First-principles data

| compound | space group | system | method | total magnetic moment per atom [μB/atom] |
|---|---|---|---|---|
| YCo2P2 | I4/mmm | -2.4% biaxial strain in the (100) plane | LDA (VWN) | 0.23 |